DFT results

Task: estimate the ωB97X-D3(BJ) result for the post-reactive complex in the gas-phase reaction of HfH3(CH3O) with H2 to give HfH4 and CH3OH (S = 0).
Answer: distance between the H and O atoms that become bonded in the reaction 0.96 Å and Mayer bond order of the new H–O bond made by the reaction 0.95

Q: What does RPBE at r2SCAN's lattice give for the B–Y complex (BAl–YAl) in wurtzite aluminum nitride in #186 (charge state +1, Cs symmetry)?
A: The shortest B–N bond length at the defect is 1.463 Å.